First-principles data

compound  space group  system  method  remark  total magnetization of the cell [μ_B]  largest on-site spin moment [μ_B]
CeSeH  P63/mmc  Te substituting for Se, 1 in 8  HSE06  -  8  0.916
Li6Nb2O6P  P1, No. 1  middle pair  r2SCAN  doubtful: the moment doesn't fit the electron count, so bands are partly filled on this k-mesh  0.667  0.170
FeGe2  P42/mnm  neutral C interstitial, 24-atom cell  PBEsol  doubtful: the moment doesn't fit the electron count, so bands are partly filled on this k-mesh  0.773  0.293
TlSnGaF6  P3  Sb substituting for Sn, 1 in 6  HSE06  -  1  0.234
ordered W0.5Mo0.5S0.5Se1.5  Pmm2, No. 25  Sb_{S} center, 1 in 8  r²SCAN+D3(BJ)  doubtful  0.250  0.049
B6Co4O13  I-43m, No. 217  neutral Cu_{i} center, 46-atom cell  PBEsol  not the ground state  23  2.450
wolframite-type O4ScTa  -  Mn_{Ta} center, 1 in 8  PBEsol  -  2  1.698
wolframite-type NiMoO4  P2/c  Ga substituting for Ni, 1 in 4  PBEsol+U  not the ground state  7  1.795